With PBEsol + Boltzmann transport, we obtain for NbRh (space group Pmma) (remark: the same calculation in r2SCAN missed its lab check; the lattice has imaginary phonons at 295 K in one or more functionals; the mean free path is too short for Boltzmann transport to be reliable) a phonon-limited electrical resistivity along a at 673 K of 114 μΩ cm, an electron-phonon resistivity at 673 K along [010] of 69.6 μΩ cm, a c-axis phonon-limited resistivity at 673 K of 57.9 μΩ cm and a ρph,avg at 673 K (average over directions) of 74.3 μΩ cm.
With PBEsol + Boltzmann transport, we obtain for Sc2RuIn (space group P4/mmm) (remark: the same calculation in r2SCAN missed its lab check) a phonon-limited electrical resistivity along a at 673 K of 40.5 μΩ cm, a c-axis phonon-limited resistivity at 673 K of 23.2 μΩ cm and a ρph,avg at 673 K (average over directions) of 32.4 μΩ cm.
Calculations on hexagonal WC with r²SCAN + spin-orbit coupling + Boltzmann transport (remark: the same calculation in r2SCAN missed its lab check) yield a phonon-limited electrical resistivity along a at 673 K of 47.5 μΩ cm, a c-axis phonon-limited resistivity at 673 K of 43.3 μΩ cm and a ρph,avg at 673 K (average over directions) of 46.0 μΩ cm.
Calculations on Pd2In3 (space group P-3m1) with r²SCAN + Boltzmann transport (remark: this method missed its lab check) yield a phonon-limited electrical resistivity along a at 673 K of 17.7 μΩ cm, a c-axis phonon-limited resistivity at 673 K of 27.1 μΩ cm and a ρph,avg at 673 K (average over directions) of 20.0 μΩ cm.